Calculated properties

[LAK on r2SCAN geometries] amorphous In-Ga-Zn oxide (In:Ga:Zn = 3:1:1), O atom (bonded to 3 In and 1 Zn; 3.34 Å from the defect) at an O vacancy (charge 0; the missing O was bonded to 2 In and 2 Zn; nearest metals Zn at 1.6 Å, Zn at 1.8 Å, In at 1.8 Å, In at 2.5 Å and Zn at 3.7 Å) (remark: such values missed their lab check; a learned potential made the glass; the sign means little, as η is near 1): ¹⁷O NMR quadrupolar coupling parameter C_Q = 1.44 MHz
[HSE06 on r2SCAN geometries] a-InGaZnO₄ cooled at a rate of 270 × 10¹² K/s, O atom (bonded to 1 In, 1 Ga and 1 Zn; 1.62 Å from the defect) at interstitial H (charge -1; as a hydroxyl; nearest metals In at 2.4 Å, In at 2.6 Å, Zn at 2.6 Å, Zn at 2.8 Å and Ga at 2.9 Å) (remark: such values missed their lab check; a learned potential made the glass; it may ionize in a larger cell; metals trap two of the electrons, and in HSE06 such forms are almost never as stable as charge +1; includes a lasting rearrangement of the glass): ¹⁷O NMR quadrupolar coupling parameter C_Q = 2.27 MHz
[LAK on r2SCAN geometries] amorphous In-Zn mixed oxide with a molar In-to-Zn ratio of 1:2, O atom (bonded to 2 In and 2 Zn; 3.74 Å from the defect) at an O vacancy holding two H (charge +2; as one H on metal and a hydroxyl; the missing O was bonded to 1 In and 3 Zn; nearest metals Zn at 1.9 Å, Zn at 2.0 Å, In at 2.2 Å, Zn at 2.2 Å and Zn at 2.8 Å) (remark: such values missed their lab check; a learned potential made the glass): ¹⁷O NMR quadrupolar coupling parameter C_Q = -1.90 MHz
[r2SCAN] amorphous In-Ga mixed oxide with a molar In-to-Ga ratio of 1:5, O atom (bonded to 3 Ga; 3.43 Å from the defect) at an O vacancy with one H 4.1 Å away (charge +1; as H on metal; the missing O was bonded to 3 Ga; the metals nearest to the vacant site are Ga at 2.2 Å, Ga at 2.6 Å, Ga at 2.9 Å, Ga at 3.1 Å and Ga at 3.1 Å) (remark: such values missed their lab check; a learned potential made the glass): ¹⁷O NMR quadrupolar coupling parameter C_Q = 5.48 MHz, η (EFG) = 0.52
[r2SCAN] amorphous mixed oxide of indium, gallium and zinc in the atomic proportions 5:1:3, O atom (bonded to 3 In and 1 Zn; 2.79 Å from the defect) at an O vacancy (charge +2; the missing O was bonded to 2 In and 2 Zn; nearest metals In at 2.1 Å, Zn at 2.4 Å, In at 2.5 Å, Zn at 2.7 Å and Zn at 2.9 Å) (remark: such values missed their lab check; a learned potential made the glass; includes a lasting rearrangement of the glass; the sign means little, as η is near 1): ¹⁷O NMR quadrupolar coupling parameter C_Q = 2.43 MHz, η (EFG) = 0.93
[r2SCAN] amorphous In-Ga mixed oxide with a molar In-to-Ga ratio of 2:1, O atom (bonded to 1 In and 2 Ga; 3.22 Å from the defect) at an O vacancy holding one H (charge +1; as H on metal; the missing O was bonded to 2 In and 1 Ga; nearest metals Ga at 1.9 Å, In at 2.1 Å, In at 2.4 Å, Ga at 3.0 Å and In at 3.1 Å) (remark: such values missed their lab check; a learned potential made the glass): ¹⁷O NMR quadrupolar coupling parameter C_Q = 4.67 MHz, η (EFG) = 0.51
[HSE06 on r2SCAN geometries] amorphous In-Ga mixed oxide with a molar In-to-Ga ratio of 1:2, O atom (bonded to 1 In and 2 Ga; 2.84 Å from the defect) at interstitial H (charge -1; as H on metal; nearest metals In at 1.7 Å, In at 2.3 Å, Ga at 3.0 Å, In at 3.1 Å and Ga at 3.1 Å) (remark: such values missed their lab check; a learned potential made the glass; usually not the lowest form at this charge): ¹⁷O NMR quadrupolar coupling parameter C_Q = 5.32 MHz
[HSE06 on r2SCAN geometries] amorphous mixed oxide of indium, gallium and zinc in the atomic proportions 1:4:1, O atom (bonded to 1 In and 2 Ga; 2.74 Å from the defect) at an O vacancy holding one H (charge +1; as H on metal; the missing O was bonded to 3 Ga and 1 Zn; nearest metals Ga at 1.8 Å, Ga at 2.0 Å, Ga at 2.4 Å, Zn at 2.6 Å and Ga at 3.6 Å) (remark: such values missed their lab check; a learned potential made the glass): ¹⁷O NMR quadrupolar coupling parameter C_Q = 3.85 MHz
[LAK on r2SCAN geometries] amorphous mixed oxide of indium, gallium and zinc in the atomic proportions 1:1:4, O atom (bonded to 1 In, 1 Ga and 1 Zn; 2.92 Å from the defect) at interstitial H (charge +1; as a hydroxyl; nearest metals Zn at 2.3 Å, Ga at 2.6 Å, Ga at 2.7 Å, In at 2.9 Å and Zn at 2.9 Å) (remark: such values missed their lab check; a learned potential made the glass): ¹⁷O NMR quadrupolar coupling parameter C_Q = 4.20 MHz
[LAK on r2SCAN geometries] amorphous mixed oxide of indium, gallium and zinc in the atomic proportions 1:1:2, O atom (bonded to 1 In and 2 Ga; 3.73 Å from the defect) at interstitial H (charge +1; as a hydroxyl; nearest metals Ga at 2.5 Å, In at 2.7 Å, Zn at 2.7 Å, Zn at 2.7 Å and Zn at 2.9 Å) (remark: such values missed their lab check; a learned potential made the glass): ¹⁷O NMR quadrupolar coupling parameter C_Q = 4.56 MHz
[r2SCAN] amorphous mixed oxide of indium, gallium and zinc in the atomic proportions 2:1:3, O atom (bonded to 2 In and 2 Zn at 2.01 to 2.13 Å), quenched structure 7, no defects (remark: such values missed their lab check; a learned potential made the glass; the sign means little, as η is near 1): ¹⁷O NMR quadrupolar coupling parameter C_Q = 0.90 MHz, η (EFG) = 0.98
[r2SCAN] amorphous mixed oxide of indium, gallium and zinc in the atomic proportions 2:1:2, O atom (bonded to 3 In at 2.04 to 2.14 Å), quenched structure 5, no defects (remark: such values missed their lab check; a learned potential made the glass): ¹⁷O NMR quadrupolar coupling parameter C_Q = 2.32 MHz, η (EFG) = 0.23
[LAK on r2SCAN geometries] amorphous In-Ga-Zn oxide (In:Ga:Zn = 1:2:1), O atom (bonded to 1 In, 1 Ga and 2 Zn; 3.23 Å from the defect) at an O vacancy holding one H (charge -1; as H on metal; the missing O was bonded to 1 In and 2 Zn; nearest metals Zn at 1.7 Å, Zn at 1.9 Å, In at 2.3 Å, Ga at 3.3 Å and Ga at 3.7 Å) (remark: such values missed their lab check; a learned potential made the glass; metals trap two of the electrons, and in HSE06 such forms are almost never as stable as charge +1): ¹⁷O NMR quadrupolar coupling parameter C_Q = -0.71 MHz
[HSE06 on r2SCAN geometries] amorphous In-Zn mixed oxide with a molar In-to-Zn ratio of 2:1, O atom (bonded to 2 In and 2 Zn; 3.95 Å from the defect) at an O vacancy holding one H (charge -1; as H on metal; the missing O was bonded to 3 In and 1 Zn; nearest metals In at 1.8 Å, In at 2.3 Å, Zn at 2.7 Å, In at 3.7 Å and In at 3.8 Å) (remark: such values missed their lab check; a learned potential made the glass; it may ionize in a larger cell; metals trap two of the electrons, and in HSE06 such forms are almost never as stable as charge +1; the sign means little, as η is near 1): ¹⁷O NMR quadrupolar coupling parameter C_Q = -0.91 MHz
[r2SCAN] amorphous In-Ga-Zn oxide (In:Ga:Zn = 2:3:1), O atom (bonded to 2 In, 1 Ga and 1 Zn at 2.01 to 2.19 Å), defect-free, quenched sample 6 (remark: such values missed their lab check; a learned potential made the glass; the sign means little, as η is near 1): ¹⁷O NMR quadrupolar coupling parameter C_Q = -2.85 MHz, η (EFG) = 0.99
[r2SCAN] amorphous Ga-Zn mixed oxide with a molar Ga-to-Zn ratio of 1:5, O atom (bonded to 4 Zn; 2.97 Å from the defect) at an O vacancy (charge +2; the missing O was bonded to 1 Ga and 2 Zn; nearest metals Ga at 1.8 Å, Zn at 2.1 Å, Zn at 2.5 Å, Zn at 3.2 Å and Zn at 3.6 Å) (remark: such values missed their lab check; a learned potential made the glass): ¹⁷O NMR quadrupolar coupling parameter C_Q = 3.67 MHz, η (EFG) = 0.62
[r2SCAN] amorphous mixed oxide of indium, gallium and zinc in the atomic proportions 3:2:1, O atom (bonded to 3 In and 1 Ga; 3.56 Å from the defect) at interstitial H (charge +1; as a hydroxyl; nearest metals In at 2.6 Å, In at 2.7 Å, In at 2.7 Å, Ga at 2.8 Å and In at 3.0 Å) (remark: such values missed their lab check; a learned potential made the glass): ¹⁷O NMR quadrupolar coupling parameter C_Q = -3.88 MHz, η (EFG) = 0.62
[r2SCAN] amorphous In-Zn oxide (In:Zn = 1:1), O atom (bonded to 1 In and 2 Zn at 1.92 to 2.07 Å), defect-free, quenched sample 7 (remark: such values missed their lab check; a learned potential made the glass): ¹⁷O NMR quadrupolar coupling parameter C_Q = 4.35 MHz, η (EFG) = 0.38
[LAK on r2SCAN geometries] amorphous In-Zn mixed oxide with a molar In-to-Zn ratio of 1:5, O atom (bonded to 1 In and 3 Zn; 2.94 Å from the defect) at an O vacancy (charge +2; the missing O was bonded to 1 In and 3 Zn; nearest metals Zn at 1.7 Å, Zn at 1.9 Å, Zn at 2.5 Å, In at 2.7 Å and Zn at 3.3 Å) (remark: such values missed their lab check; a learned potential made the glass; includes a lasting rearrangement of the glass): ¹⁷O NMR quadrupolar coupling parameter C_Q = 2.33 MHz
[HSE06 on r2SCAN geometries] amorphous In-Ga-Zn oxide (In:Ga:Zn = 4:1:1), O atom (bonded to 3 In and 1 Zn at 2.06 to 2.22 Å), defect-free, quenched sample 5 (remark: such values missed their lab check; a learned potential made the glass): ¹⁷O NMR quadrupolar coupling parameter C_Q = 2.75 MHz
[r2SCAN] amorphous In-Zn mixed oxide with a molar In-to-Zn ratio of 5:1, O atom (bonded to 3 In at 2.12 to 2.16 Å), quenched structure 3, no defects (remark: such values missed their lab check; a learned potential made the glass): ¹⁷O NMR quadrupolar coupling parameter C_Q = 2.58 MHz, η (EFG) = 0.70
[LAK on r2SCAN geometries] amorphous In2O3, O atom (bonded to 4 In; 2.96 Å from the defect) at interstitial H (charge +1; as a hydroxyl; nearest metals In at 2.6 Å, In at 2.6 Å, In at 2.6 Å, In at 2.7 Å and In at 2.8 Å) (remark: such values missed their lab check; a learned potential made the glass): ¹⁷O NMR quadrupolar coupling parameter C_Q = 2.13 MHz
[HSE06 on r2SCAN geometries] amorphous In-Ga mixed oxide with a molar In-to-Ga ratio of 3:1, O atom (bonded to 3 In; 2.53 Å from the defect) at an O vacancy holding two H (charge 0; as two H on metals; the missing O was bonded to 3 In and 1 Ga; nearest metals In at 2.1 Å, Ga at 2.2 Å, In at 2.3 Å, In at 2.4 Å and In at 3.3 Å) (remark: such values missed their lab check; a learned potential made the glass): ¹⁷O NMR quadrupolar coupling parameter C_Q = 6.25 MHz
[HSE06 on r2SCAN geometries] amorphous Ga-Zn mixed oxide with a molar Ga-to-Zn ratio of 1:2, O atom (bonded to 4 Zn; 3.03 Å from the defect) at interstitial H (charge -1; as H on metal; nearest metals Zn at 1.7 Å, Ga at 1.7 Å, Zn at 2.7 Å, Zn at 3.0 Å and Zn at 3.1 Å) (remark: such values missed their lab check; a learned potential made the glass; usually not the lowest form at this charge): ¹⁷O NMR quadrupolar coupling parameter C_Q = 4.62 MHz
[r2SCAN] amorphous Ga-Zn oxide (Ga:Zn = 2:1), O atom (bonded to 3 Ga; 3.38 Å from the defect) at an O vacancy holding one H (charge +1; as H on metal; the missing O was bonded to 2 Ga and 1 Zn; nearest metals Ga at 1.7 Å, Zn at 1.8 Å, Ga at 3.0 Å, Zn at 3.3 Å and Ga at 3.5 Å) (remark: such values missed their lab check; a learned potential made the glass): ¹⁷O NMR quadrupolar coupling parameter C_Q = 5.97 MHz, η (EFG) = 0.45
[HSE06 on r2SCAN geometries] amorphous Ga-Zn mixed oxide with a molar Ga-to-Zn ratio of 5:1, O atom (bonded to 3 Ga at 1.82 to 1.92 Å) (the lower in coupling of 2 such), quenched structure 4, no defects (remark: such values missed their lab check; a learned potential made the glass): ¹⁷O NMR quadrupolar coupling parameter C_Q = 5.33 MHz
[r2SCAN] amorphous Ga₂O₃ (a-Ga₂O₃), O atom (bonded to 3 Ga; 2.71 Å from the defect) at interstitial H (charge +1; as a hydroxyl; nearest metals Ga at 2.4 Å, Ga at 2.4 Å, Ga at 2.8 Å, Ga at 3.0 Å and Ga at 3.3 Å) (remark: such values missed their lab check; a learned potential made the glass): ¹⁷O NMR quadrupolar coupling parameter C_Q = 4.97 MHz, η (EFG) = 0.52
[HSE06 on r2SCAN geometries] amorphous Ga-Zn mixed oxide with a molar Ga-to-Zn ratio of 1:1, O atom (bonded to 3 Ga at 1.87 to 1.89 Å), quenched structure 6, no defects (remark: such values missed their lab check; a learned potential made the glass): ¹⁷O NMR quadrupolar coupling parameter C_Q = 5.52 MHz
[HSE06 on r2SCAN geometries] amorphous In-Ga mixed oxide with a molar In-to-Ga ratio of 1:1, O atom (of a hydroxyl; neighbours Ga at 1.87 Å (which has 4 O), Ga at 1.88 Å (4 O); H at 1.014 Å; 1.01 Å from the defect) at interstitial H (charge +1; as a hydroxyl; nearest metals Ga at 2.3 Å, Ga at 2.4 Å, Ga at 2.7 Å, Ga at 2.8 Å and In at 2.9 Å) (remark: such values missed their lab check; a learned potential made the glass): ¹⁷O NMR quadrupolar coupling parameter C_Q = 6.96 MHz, η (EFG) = 0.16
[r2SCAN] amorphous In-Ga-Zn oxide (In:Ga:Zn = 1:3:2), O atom (bonded to 2 Ga and 1 Zn; 2.24 Å from the defect) at interstitial H (charge -1; as a hydroxyl; nearest metals Ga at 2.4 Å, Ga at 2.7 Å, Ga at 2.7 Å, In at 2.7 Å and In at 2.8 Å) (remark: such values missed their lab check; a learned potential made the glass; metals trap two of the electrons, and in HSE06 such forms are almost never as stable as charge +1): ¹⁷O NMR quadrupolar coupling parameter C_Q = 4.30 MHz, η (EFG) = 0.31
[r2SCAN] amorphous mixed oxide of indium, gallium and zinc in the atomic proportions 3:1:2, O atom (bonded to 2 In and 1 Ga; to 2 In, 1 Ga and 1 Zn without the defect; 2.37 Å from the defect) at an O vacancy (charge +2; the missing O was bonded to 2 In and 1 Zn; nearest metals Zn at 2.2 Å, In at 2.3 Å, In at 2.4 Å, Zn at 2.7 Å and In at 3.0 Å) (remark: such values missed their lab check; a learned potential made the glass; includes a lasting rearrangement of the glass): ¹⁷O NMR quadrupolar coupling parameter C_Q = 6.56 MHz, η (EFG) = 0.74
[LAK on r2SCAN geometries] amorphous mixed oxide of indium, gallium and zinc in the atomic proportions 1:3:6, O atom (bonded to 1 Ga and 2 Zn; 3.44 Å from the defect) at interstitial H (charge -1; as H on metal; nearest metals Zn at 1.7 Å, Ga at 1.7 Å, Zn at 2.5 Å, Zn at 2.9 Å and Zn at 3.1 Å) (remark: such values missed their lab check; a learned potential made the glass; usually not the lowest form at this charge; the sign means little, as η is near 1): ¹⁷O NMR quadrupolar coupling parameter C_Q = 2.52 MHz